Computed values

* Ca3PbGe2O8 (C2): DFT-PBEsol volume 14 Å³/atom
* BeHgGeSe4 (I-4, no. 82), B substitutional on Ge, 1 in 5: PBEsol+D3(BJ) computed largest gap near EF 0.867 eV, computed HOMO-LUMO energy gap ΔEHL 0.000 eV
* Ca3MnNiO6 (R-3c), neutral Ni-on-Mn antisite, 44-atom cell: HSEsol (remark: not the ground state) computed largest gap near EF 3.131 eV, computed HOMO-LUMO energy gap ΔEHL 3.131 eV, total magnetization of the cell 17 μB, largest local spin magnetic moment μ_spin 2.716 μB
* (110) BaCd2 surface (Imma, no. 74), 8.8 Å film: r²SCAN+rVV10+SOC γ_surf 0.8 J m⁻²
* (11-20) Ru2CoAl3 surface (P-3m1, no. 164), 10.4 Å film: DFT-r2SCAN (remark: doubtful) electronic density of states near the Fermi level (within about 0.2 eV) 0.469 states/eV per atom, spin polarisation near the Fermi level -7.67 %, largest local spin magnetic moment μ_spin 1.655 μB
* (10-10) TiAl2 surface (P6_3/mmc, no. 194), 4.4 Å film: DFT-r2SCAN ⟨dNN⟩ 2.587 Å, z_max − z_min of the slab's atomic positions 3.298 Å, minimum nearest-neighbour distance 2.455 Å
* (100) Sc2Pt2Ga surface (Immm, no. 71), 8.5 Å film: DFT-PBEsol electronic density of states near the Fermi level (within about 0.2 eV) 0.738 states/eV per atom
* Sr2P2O7 (C2/m): DFT-HSE06 computed Eg (direct) 6.992 eV
* La8Ge5As (I-4), neutral Ge vacancy (site 1 of 2), 28-atom cell: r²SCAN+SOC electronic density of states near the Fermi level (within about 0.4 eV) 0.791 states/eV per atom
* Ti3Pt4Si4 (C2/m, no. 12), neutral interstitial Pt, 33-atom cell, from the pure elements: DFT-PBEsol defect formation enthalpy ΔHf 1.1 eV
* RhPt2Ni2Al5 (P4/mmm, no. 123): DFT-HSE06 electronic density of states near the Fermi level (within about 0.2 eV) 0.278 states/eV per atom
* (111) CaF2-type UN2 surface, 12.1 Å film: mTASK computed band gap 1.2 eV
* Pd6Pt2In (Immm): HISS computed band gap 0.0 eV
* MgCN2 (P6_3/mmc, no. 194): r²SCAN+rVV10 E_form -0.8 eV per atom; vs experimental value: MgCN2 (R-3m): formation enthalpy -61 kcal/mol (298 K)
* CN (Pnnm, no. 58), B substitutional on N, 1 in 16: evGW0@r²SCAN computed largest gap near EF 2.823 eV, computed HOMO-LUMO energy gap ΔEHL 2.823 eV
* TiNiGeSi (Pmn21), (100) surface, 7.7 Å film: DFT-r2SCAN electronic density of states near the Fermi level (within about 0.2 eV) 0.458 states/eV per atom
* ordered In0.6Ga0.4N (R3m, no. 160), neutral antisite Ga on the In sublattice (site 2 of 3), 30-atom cell, from the pure elements: DFT-HSE06 (remark: doubtful: it includes the strain energy of another functional's geometry) defect formation enthalpy ΔHf -1.3 eV
* (11-20) Pb2O3 surface (R-3, no. 148), 8.6 Å film: DFT-HSE06 computed band gap 2.0 eV
* RhCo2Ag (P3m1, no. 156), Zn substitutional on Co (next to 9 Co and 3 Rh), 1 in 18: DFT-PBEsol ΔE_sub -0.1 eV
* (11-20) NiAgCu2In2 surface (P3m1, no. 156), 4.4 Å film: DFT-r2SCAN computed band gap 0.0 eV
* (110) KPbF2Br surface (Cmcm, no. 63), 10.8 Å film: revTPSS E_vac − E_CBM 1.3 eV
* ZrTaNb2 (P4/mmm), neutral Zr-on-Ta antisite, 32-atom cell, from the pure elements: DFT-r2SCAN defect formation enthalpy ΔHf 0.3 eV
* (001) Y3Au2Ge4 surface (C2/m, no. 12), 16.0 Å film: DFT-r2SCAN γ_surf 1.0 J m⁻²
* (100) Fe2Ir5Ni2 surface (C2/m, no. 12), 10.5 Å film: DFT-r2SCAN (remark: not the ground state) net magnetic moment μ 1.1 μ_B/atom